DFT results

Compound, Case, Theory, Remark, Result
amorphous Ga-Zn-O with Ga:Zn = 1:5, "Zn atom (bonded to 4 O; 3.46 Å from the defect) at interstitial H (charge -1; as H on metal; nearest metals Zn at 1.6 Å, Zn at 1.8 Å, Zn at 3.0 Å, Zn at 3.0 Å and Zn at 3.2 Å)", HSE06 on r2SCAN geometries, such values missed their lab check; a learned potential made the glass; usually not the lowest form at this charge, ⁶⁷Zn quadrupolar coupling constant C_Q 22.6 MHz
amorphous phase of In-Ga-Zn-O with 1:2:1 cation stoichiometry, "Zn atom (bonded to 5 O at 1.88 to 2.36 Å), quenched sample no. 7, free of defects", r2SCAN, such values missed their lab check; a learned potential made the glass, ⁶⁷Zn quadrupolar coupling constant C_Q -22.1 MHz; quadrupolar asymmetry parameter ηQ 0.64
amorphous phase of In-Ga-Zn-O with 2:3:1 cation stoichiometry, "Zn atom (bonded to 4 O at 1.93 to 1.96 Å), quenched sample no. 4, free of defects", HSE06 on r2SCAN geometries, such values missed their lab check; a learned potential made the glass, ⁶⁷Zn quadrupolar coupling constant C_Q 15.6 MHz
amorphous In-Zn oxide (In:Zn = 2:1), "Zn atom (bonded to 4 O; 3.68 Å from the defect) at an O vacancy (charge 0; the missing O was bonded to 4 In; nearest metals In at 1.7 Å, In at 2.4 Å, In at 2.5 Å, In at 2.8 Å and Zn at 3.7 Å)", HSE06 on r2SCAN geometries, "such values missed their lab check; a learned potential made the glass; includes a lasting rearrangement of the glass; the sign means little, as η is near 1", ⁶⁷Zn quadrupolar coupling constant C_Q -15.8 MHz
amorphous Ga-Zn-O with Ga:Zn = 1:2, "Zn atom (bonded to 3 O and 1 H; to 3 O without the defect; 1.74 Å from the defect) at interstitial H (charge -1; as H on metal; nearest metals Ga at 1.6 Å, Zn at 1.7 Å, Zn at 2.8 Å, Ga at 3.1 Å and Zn at 3.4 Å)", r2SCAN, such values missed their lab check; a learned potential made the glass; usually not the lowest form at this charge; includes a lasting rearrangement of the glass, ⁶⁷Zn quadrupolar coupling constant C_Q -24.8 MHz; quadrupolar asymmetry parameter ηQ 0.65
amorphous In-Zn-O with In:Zn = 1:2, "Zn atom (bonded to 5 O; to 6 O without the defect; 2.29 Å from the defect) at an O vacancy with one H 2.9 Å away (charge -1; as H on metal; the missing O was bonded to 4 Zn; the metals nearest to the vacant site are Zn at 1.5 Å, Zn at 1.6 Å, Zn at 1.8 Å, Zn at 2.3 Å and Zn at 3.2 Å)", HSE06 on r2SCAN geometries, "such values missed their lab check; a learned potential made the glass; it may ionize in a larger cell; metals trap two of the electrons, and in HSE06 such forms are almost never as stable as charge +1", ⁶⁷Zn quadrupolar coupling constant C_Q -20.7 MHz
amorphous In-Zn-O with In:Zn = 1:5, "Zn atom (bonded to 5 O; 3.66 Å from the defect) at an O vacancy (charge 0; the missing O was bonded to 1 In and 3 Zn; nearest metals In at 2.1 Å, Zn at 2.2 Å, Zn at 2.5 Å, Zn at 2.7 Å and Zn at 3.1 Å)", LAK on r2SCAN geometries, such values missed their lab check; a learned potential made the glass; it may ionize in a larger cell, ⁶⁷Zn quadrupolar coupling constant C_Q -21.3 MHz
amorphous phase of In-Ga-Zn-O with 2:1:3 cation stoichiometry, "Zn atom (neighbours O at 1.95, 1.96 and 2.00 Å; H at 1.66 Å; nearest metal Zn at 2.76 Å; 1.66 Å from the defect) at an O vacancy holding one H (charge +1; as H on metal; the missing O was bonded to 1 Ga and 3 Zn; nearest metals Zn at 1.8 Å, Zn at 2.0 Å, Zn at 2.3 Å, Ga at 2.9 Å and Zn at 3.4 Å)", LAK on r2SCAN geometries, such values missed their lab check; a learned potential made the glass, ⁶⁷Zn quadrupolar coupling constant C_Q 9.3 MHz; quadrupolar asymmetry parameter ηQ 0.68
amorphous Ga-Zn-O with Ga:Zn = 2:1, "Zn atom (bonded to 4 O; 2.50 Å from the defect) at interstitial H (charge -1; as a hydroxyl; nearest metals Ga at 2.5 Å, Zn at 2.5 Å, Zn at 2.5 Å, Ga at 3.0 Å and Ga at 3.0 Å)", HSE06 on r2SCAN geometries, such values missed their lab check; a learned potential made the glass; metals trap two of the electrons; includes a lasting rearrangement of the glass, ⁶⁷Zn quadrupolar coupling constant C_Q -22.1 MHz
amorphous Ga-Zn-O with Ga:Zn = 1:1, "Zn atom (neighbours O at 1.91, 2.00 and 2.05 Å; H at 1.62 Å; nearest metal Zn at 2.82 Å; 1.62 Å from the defect) at an O vacancy holding two H (charge 0; as two H on metals; the missing O was bonded to 2 Ga and 1 Zn; nearest metals Ga at 1.7 Å, Ga at 2.0 Å, Zn at 2.4 Å, Zn at 3.0 Å and Zn at 3.3 Å)", LAK on r2SCAN geometries, such values missed their lab check; a learned potential made the glass, ⁶⁷Zn quadrupolar coupling constant C_Q -17.4 MHz; quadrupolar asymmetry parameter ηQ 0.28
amorphous phase of In-Ga-Zn-O with 1:3:6 cation stoichiometry, "Zn atom (with a share of the trapped electrons; neighbours O at 1.96, 2.00 and 2.17 Å; nearest metal Zn at 2.57 Å; 1.63 Å from the defect) at an O vacancy (charge 0; the missing O was bonded to 4 Zn; nearest metals Zn at 1.6 Å, Zn at 1.8 Å, Zn at 1.9 Å, Zn at 2.6 Å and Ga at 3.5 Å)", LAK on r2SCAN geometries, such values missed their lab check; a learned potential made the glass, ⁶⁷Zn quadrupolar coupling constant C_Q 20.5 MHz; quadrupolar asymmetry parameter ηQ 0.84
amorphous In-Zn oxide (In:Zn = 1:3), "Zn atom (bonded to 4 O; 2.20 Å from the defect) at an O vacancy (charge +2; the missing O was bonded to 1 In and 3 Zn; nearest metals Zn at 2.2 Å, Zn at 2.2 Å, In at 2.6 Å, Zn at 2.6 Å and Zn at 3.5 Å)", LAK on r2SCAN geometries, such values missed their lab check; a learned potential made the glass, ⁶⁷Zn quadrupolar coupling constant C_Q 21.0 MHz
amorphous phase of In-Ga-Zn-O with 2:1:2 cation stoichiometry, "Zn atom (bonded to 4 O at 1.96 to 2.05 Å), quenched sample no. 7, free of defects", HSE06 on r2SCAN geometries, such values missed their lab check; a learned potential made the glass, ⁶⁷Zn quadrupolar coupling constant C_Q -16.6 MHz